First-principles data

We ran r2SCAN+rVV10 on layered hexagonal (held flat) GaN with Mg on 25% of the cation sites and Sn on 25% of the cation sites (stress-free, one quasi-random Ga24Mg12Sn12N48 cell) and found that its Q_Bader(Ga), mean is 1.68 e, its Q_Bader(Mg), mean is 1.71 e, its Q_Bader(Sn), mean is 2.11 e and its Q_Bader(N), mean is -1.79 e.
We ran r2SCAN+rVV10 on polar orthorhombic (Pca21) Hf₀.₅Zr₀.₅O₂ with Ga on 6.25% of the cation sites and P on 6.25% of the cation sites (fully relaxed, single Hf₁₄Zr₁₄Ga₂P₂O₆₄ SQS) and found that its Q_Bader(Ga), mean is 1.99 e, its Q_Bader(Hf), mean is 2.73 e, its Q_Bader(Zr), mean is 2.69 e, its Q_Bader(P), mean is 3.85 e and its Q_Bader(O), mean is -1.37 e.